Computed values

We ran vdW-DF on Al2PAs (Pmc21) and found that its volume is 23.0 Å³ per atom.

When HfWN2 (P3) is calculated with DFT (LDA), the density of states within about 0.4 eV of the Fermi level is 0.157 states/eV per atom.

We ran PET-MAD-S 1.6 (machine-learned potential) on a neutral Ge vacancy (4-fold site) in γ-Ge3N4 (Fd-3m) (28-atom cell, N-rich) and found that its defect formation energy is 8.24 eV.

We ran rev-vdW-DF2 on Ta replacing Nb (site 2 of 2) in MoWNb2S8 (No. 25) (1 in 4) (remark: doubtful: the cells may differ in a second way, such as a distortion that only some of them made, so their differences needn't come from the stated change) and found that its density of states within about 0.4 eV of the Fermi level is 0.370 states/eV per atom.

When As replacing Se in Pb3SSe2 (No. 139) (1 in 10) is calculated with vdW-DF-C09 (remark: doubtful: it includes the strain energy of another functional's geometry), the substitution energy is 1.76 eV.

We ran PBE+D3(BJ) on a sheet of GaAlO3 (R3m) (2 layers) (remark: doubtful) and found that its work function is 4.14 eV.

We ran DFT-PBE on the (11-20) surface of CdHgZn2S4 (P3m1) (5.9 Å film) (remark: doubtful: it includes the strain energy of another functional's geometry) and found that its surface energy is 0.34 J/m².

When AlGa2In2As5 (No. 8) is calculated with DFT-r2SCAN, the calculated widest gap near the Fermi level is 0.763 eV and the calculated gap between filled and empty levels is 0.763 eV.

When MoWSi4 (No. 12) is calculated with DFT-r2SCAN (remark: doubtful: it includes the strain energy of another functional's geometry), the energy of formation is -0.39 eV per atom.

When Fe substituting for Ru in RuVF6Cl2 (Fm-3m) (1 in 4) is calculated with DFT-PBE (remark: doubtful), the spin polarisation near the Fermi level is -16.15 % and the largest spin moment on one atom is 3.795 μB.

In experiments on SnS2 (P-3m1), the ionisation energy is 6.44 eV (single crystal, 300 K, slight surface contamination, possible band bending, XPS). We ran PBE+D3 on a 2D sheet of 4H-tin disulfide (No. 186) (1 layer) and found that its ionization potential is 6.93 eV.

When the (001) surface of Ti2VN3 (I4/mmm) (12.5 Å film) is calculated with DFT-PBEsol, the work function is 3.18 eV.